## Ag2MgGaF7 (space group Imma)
r2SCAN results
electron density-of-states effective mass: 0.54 m0
Nc at 300 K: 1e+19 cm⁻³
energy separation to the next conduction band: 3.39 eV
mh*: 37 m0
mdh*: 23 m0
valence band effective density of states Nv at 300 K: 2.8e+21 cm⁻³

## Ba2Pt3Zn6 (space group P-62m)
r2SCAN results
maximum ρλ over the transport axes: 18.1 ×10⁻¹⁶ Ω m²

## Cs2LiAl3F12 (space group R-3m)
r2SCAN results
EFG Vzz (Cs): 1.16 ×10²¹ V/m²
quadrupole asymmetry parameter for cesium: 0.00
size of the Cs NMR quadrupolar coupling CQ: 0.096 MHz
Cs NQR frequency ν_NQR (highest line): 0.021 MHz
EFG Vzz (Li): -0.012 ×10²¹ V/m²
quadrupole asymmetry parameter for lithium: 0.00

## Ti4C2S (space group Cmcm)
r2SCAN results
maximum ρλ over the transport axes: 25.8 ×10⁻¹⁶ Ω m²

## TlSc2PuO8 (space group No. 65)
r2SCAN results
minimum Pu–O interatomic distance: 1.99 Å
minimum Sc–O interatomic distance: 2.07 Å
minimum Tl–O interatomic distance: 2.07 Å

## ordered W0.5Mo0.5 (space group No. 129)
r2SCAN results
cell volume per atom: 15.8 Å³ per atom

## Ca3Ce2HfN6 (space group C2/m)
r2SCAN results
electron effective mass at 7° from the normal to the ab plane: 4.5 m0
me* at 7° from a: 14 m0
electron effective mass along [010]: 17 m0

## CaPdGa2Al4 (space group No. 123)
r2SCAN results
shortest Ga–Ga bond length: 2.45 Å
minimum Pd–Al interatomic distance: 2.55 Å
minimum Ca–Ga interatomic distance: 3.21 Å